Computed values

Q: What does HSE06 hybrid DFT give for a (001) film of Sr2NF (about 13 Å thick)?
A: The E$_{vac}$ − E$_{CBM}$ is 1.2 eV.

Q: What does HSE06 hybrid DFT give for a (100)-oriented In$_4$AlPAs$_4$ surface (I$\bar{4}$m2) (8.4 Å thick)?
A: The E$_{vac}$ − E$_{CBM}$ is 3.7 eV.